Task: estimate the DFT-PBE result for a sheet of In2SSeTe.
Answer: ⟨dNN⟩ 2.740 angstrom, z_max − z_min of the atomic positions 6.729 angstrom, unit cell dimension a 4.028 angstrom and mean first-shell distance ⟨R⟩ for the In site 2.807 angstrom

Q: What does DFT-PBE give for rhombohedral ordered Mg₀.₅Cd₀.₅Se [R3m] (same cell size and shape as MgZnSe₂)?
A: The calculated Eg is 1.55 eV.

Task: estimate the PET-OMAD-S (machine-learned potential) result for monoclinic GeSi₂O₆ [C2] (biaxial ε∥ = -1.6%, (001) plane).
Answer: energy relative to the unstrained structure 1.611 meV/atom and direction-averaged in-plane stress σip (positive for tension) -1.242 GPa

Task: estimate the vdW-DF-C09 result for rhombohedral PbTi₂ZrO₆ (lead titanium zirconium oxide) [R32].
Answer: net magnetization 0.15 μB/atom

Task: estimate the rSCAN result for TaNb2VO10 [Pm].
Answer: directionally averaged hole effective mass (harmonic mean) 2.150 m0

Task: estimate the HSE06@PBE result for rhombohedral ordered CdS₀.₅Se₀.₅ [R3m] (under 3 GPa).
Answer: calculated min. direct gap 1.518 eV

Task: estimate the DFT-r2SCAN result for cubic TiO₂ (titanium oxide) [Fm3̄m] (same cell size and shape as ZrO₂).
Answer: calculated Eg 1.31 eV
As measured, unstrained TiO2 (phase not stated) has a band gap of 3.1 eV (approximate).

Task: estimate the DFT (LDA) result for rhombohedral MnSe (manganese selenide) [R3̄m] (biaxial ε∥ = +2%, (112̄0) plane).
Answer: net magnetization 0.00 μB/atom

Task: estimate the PET-OMAD-S (machine-learned potential) result for orthorhombic KLaTi₂O₆ (potassium lanthanum titanium oxide) [Pmm2].
Answer: volume 12.0 Å3/atom

Task: estimate the LAK result for hexagonal BaFe₂S₄ (barium iron sulfide) [P6₃22].
Answer: largest atomic spin magnetic moment 3.382 Bohr magnetons

Task: estimate the DFT-PBEsol result for delafossite CuInO₂ (-3% biaxial strain in (0001), no Poisson relaxation).
Answer: calculated min. direct gap 0.881 eV

Task: estimate the DFT-HSE06 result for an atomically thin sheet of MoS₃ (molybdenum sulfide) (+1.5% uniaxial strain along the shortest lattice vector) (remark: doubtful: the cells may differ in a second way, such as a distortion that only some of them made, so their differences needn't come from the stated change).
Answer: E_vac − E_CBM 5.16 eV